Within PBE0@PBE, NaBiHf2O6 [P4/mmm, No. 123] is found to have a calculated energy gap of 4.2 eV.
CuGaPCl [Pmm2, No. 25] was studied in LDA (remark: doubtful: the gap is so narrow that the bands may be crossed or inverted), where its calculated energy gap equals 0.0 eV.
Gd6Rh12PdHg4 [Im-3m, No. 229] was studied in PBE+U, where its volume per atom equals 20 Å^3/atom.
V2Mn3Ga6 [Pmmn] was studied in PBE, where its E_f equals -0.1 eV/atom.
Within PBEsol, CaAl2ZrO6 [R32, No. 155] (under 1.5 GPa) is found to have a change in cell volume of -0.763 %.
PbSnP2 [R3m] (+4.5% biaxial strain in the (0001) plane, other dimensions held) was studied in PBE+D3 (remark: doubtful: the gap is so narrow that the bands may be crossed or inverted), where its calculated min. direct gap equals 0.214 eV.
InGaAsSb [P3m1] (+3% shear strain between [0001] and [1-100]) was studied in LDA (remark: doubtful: the gap is so narrow that the bands may be crossed or inverted), where its calculated energy gap equals 0.0 eV.
Fe9Co7 [Pm-3m] (-2.4% uniaxial strain along [110]) was studied in MACE-MPA-0 (machine-learned potential), where its volume per atom equals 12 Å^3/atom.
Pb2HfSnO6 [Pmm2, No. 25] was studied in SevenNet-0 (machine-learned potential), where its E_f equals -2.0 eV/atom.
Ca2Cr2SiO7 [P-421m, No. 113] was studied in PBE+U, where its volume per atom equals 14 Å^3/atom.
YSc2N3 [P4/mmm] (+1.5% biaxial strain in the (100) plane, other dimensions held) was studied in SCAN, where its calculated energy gap equals 0.3 eV.
Within PBEsol, InBaH3 [Pm-3m, No. 221] (in the LiBaH3 lattice) is found to have an average distance from each atom to its closest neighbor of 2.143 angstrom and an average distance from the In site to its 6 nearest neighbors of 1.979 angstrom.